DFT results

Formula, Case, Theory, Force pulling the Si(CH3)3 fragment back toward the surface at 122.8 fs [eV/Å], Force pulling the Si(CH3)3 fragment back toward the surface at 148.3 fs [eV/Å]
(101) face of α-cristobalite SiO2 carrying 2.4 OTMS and 2.4 OH per nm², "recoil ejection of Si(CH3)3 from the surface, recoil: 9.128 eV to whole Si(CH3)3, direction: outward normal, surface attachment: 1 Si-O bond, depth of group's Si below highest atom: 2.25 Å, cell: 1.63 nm², temperature: 0 K, one trajectory", r2SCAN molecular dynamics, 0.18, 0.07